| Crystal | System | Theory | HSE06 band gap with 5% exact exchange [eV] |
|---|---|---|---|
| LiNbO3-type LiOsO3 | share: 5 | HSE06 with 5% exact exchange | 0.28 |